Simulation summary

Crystal & Case & Theory & Remark & Result \\
\hline
Ti at the Σ3 (112)[1-10] symmetric tilt grain boundary in fcc Al & substituting for Al 3.7 Å from the boundary plane, one solute atom per 0.78 nm² & r2SCAN & this method missed its lab check; may depend on the cell's size & segregation energy from a substitutional site in bulk Al (negative if bound) 0.07 eV \\
the reaction AlI2* → AlI* + I* on Al-terminated θ-CuAl2(001) & - & harmonic transition-state theory on r2SCAN+rVV10//rev-vdW-DF2 & the same calculation in rev-vdW-DF2 missed its lab check on barriers & log10 of the forward rate constant in s⁻¹ (200 °C) 8.6; log10 of the forward rate constant in s⁻¹ (300 °C) 9.3; log10 of the forward rate constant in s⁻¹ (400 °C) 9.8; log10 of the backward rate constant in s⁻¹ (300 °C, per site at unit coverages) 10.0 \\
zinc-blende ZnTe & substitutional zirconium on the zinc site (Zr$_{Zn}$) & r2SCAN+rVV10 & the spin is unsure & unpaired electrons (charge +2) 0.0; unpaired electrons (charge +1) 1; unpaired electrons (charge 0) 2; unpaired electrons (charge -1) 3; local moment on the Zr atom (charge +1, in its PAW sphere) 0.65 μB; local moment on the Zr atom (charge 0, in its PAW sphere) 0.99 μB \\
Si$_{0.5}$Ge$_{0.5}$(100) with OH and H coadsorbed at the Si and Ge sites, respectively, of every dimer, on alternate sides of the row & O atom (in Cl2HMoO2; bonded to Mo; accepting an H bond from O) of reacted MoO2Cl2 (split into Cl2MoO (on Ge and H) and O (on Ge and Si)), adsorbate coverage of 0.82 per nm² & r2SCAN ΔSCF on r2SCAN+rVV10 geometries & not checked against measurements; one random arrangement of the alloy; other products may be lower & initial-state part of the O 1s shift (relative to O bonded to Mo in gaseous MoO2Cl2) -0.63 eV \\